GFN1-xTB (tight binding) run on 3R-niobium disulphide (remark: doubtful: it relaxed to a cell whose proportions differ from the given one's by over 8%) finished: lowest optical-branch frequency at the BZ center (negative for an imaginary mode) = 154.9 cm⁻¹
DFT (PBEsol) run on BiTeF [R-3m] finished: lowest optical-branch frequency at the BZ center (negative for an imaginary mode) = -84.36 cm⁻¹
DFT (PBEsol) run on 2H-BaNiO3 [P63/mmc], +3% biaxial strain in the (0001) plane finished: lowest optical-branch frequency at the BZ center (negative for an imaginary mode) = -35.32 cm⁻¹
DFT (PBEsol) run on 2H-cuprous aluminate, -4.5% uniaxial strain along [1-100] finished: lowest optical-branch frequency at the BZ center (negative for an imaginary mode) = 74.99 cm⁻¹, isotropic average of the lattice thermal conductivity tensor at 300 K = 69.20 W/m-K, lattice thermal conductivity perpendicular to the c axis at 300 K = 62.55 W/m-K, c-axis κ_lat at 300 K = 82.49 W/m-K, lattice thermal conductivity (κ_xx + κ_yy + κ_zz)/3 at 300 K with one isotope per element = 70.41 W/m-K; vs experimental value: unstrained CuAlO2 (delafossite, R-3m): thermal conductivity 3.5 W/(m K) (298 K, bulk material)